Within r²SCAN+D3(BJ)-ATM, α-V$_{2}$Zn$_{3}$O$_{8}$ is found to have a formation energy of -2.16 eV per atom.
The Lu$_{Sc}$ defect in cubic NiRuSc$_{2}$ (Fm$\bar{3}$m) (1 in 16) was studied in MACE-MPA-0 (machine-learned potential), where its substitution energy equals 0.23 eV.
Within r²SCAN+D3(BJ), orthorhombic Zn$_{4}$Ca$_{2}$GeSi$_{3}$ (C222) is found to have a density of states within about 0.4 eV of the Fermi level of 0.164 states/eV per atom.
monoclinic PbAgNaSe$_{2}$ (P2/c) was studied in r²SCAN, where its hole mass (harmonic mean over directions) equals 0.576 m_e.
Within MACE-MPA-0 (machine-learned potential), the Ga$_{Nb}$ defect in fergusonite NbYO$_{4}$ (1 in 4) is found to have a substitution energy of 6.82 eV.
Within GGA-PBEsol, the (010) surface of TaVWSi6 (Fmm2) (7.9 Å film) is found to have a work function of 4.31 eV.
Within r²SCAN, the Mg$_{In}$ defect in tetragonal InZn$_{2}$AuLa (I$\bar{4}$m2) (1 in 5) is found to have a lattice constant a of 4.394 Å, a lattice constant c of 11.08 Å, a mean distance from the doped site to its 4 nearest neighbours of 2.691 Å and a change in volume per atom of -0.164 %.
The P$_{O}$ defect in monoclinic Cu$_{2}$YO$_{4}$ (C2/c) (1 in 16) was studied in HSE12 (remark: doubtful: the cell isn't fully relaxed), where its density of states within about 0.4 eV of the Fermi level equals 0.000 states/eV per atom, its net spin moment of the cell equals 5 μB and its largest spin moment on one atom equals 0.747 μB.
Within r²SCAN+rVV10, the cubic Ni$_{2}$As (111) surface (Fm$\bar{3}$m) (6.2 Å film) is found to have a work function of 4.62 eV.
The Cu$_{Pd}$ defect in cubic Zn$_{2}$AgPd (Fm$\bar{3}$m) (1 in 8) was studied in SOGGA (remark: doubtful: it includes the strain energy of another functional's geometry), where its substitution energy equals 0.98 eV.
Within r²SCAN+SOC, the monoclinic LaK$_{3}$F$_{6}$ (010) surface (C2/m) (6.7 Å film) (remark: doubtful: it includes the strain energy of another functional's geometry) is found to have a surface energy of 0.25 J/m².
Within PBEsol+DMFT, tetragonal CuAuNi$_{2}$N (P4/mmm) is found to have a largest lasting moment of a d shell in the paramagnet of 0.159 μB, a largest instantaneous moment of a d shell of 1.042 μB and a mass enhancement of the quasiparticles of 1.553.
Within r²SCAN, the orthorhombic ScLaC (010) surface (Pmmn) (13.7 Å film) is found to have a work function of 2.65 eV.
A neutral Zn vacancy (site 2 of 4) in ZnSe (R3m) (32-atom cell) was studied in r²SCAN+D3(BJ) (remark: doubtful), where its net spin moment of the cell equals 0.172 μB and its largest spin moment on one atom equals 0.035 μB.
Within TASK, the Cr$_{Fe}$ defect in monoclinic H$_{4}$FeO$_{2}$Br$_{2}$ (C2/m) (1 in 5) is found to have a net spin moment of the cell of 20 μB and a largest spin moment on one atom of 3.873 μB.
The (11-20) surface of Pb2CdSTe2 (P-3m1) (8.7 Å film) was studied in GGA-PBEsol, where its surface energy equals 0.28 J/m².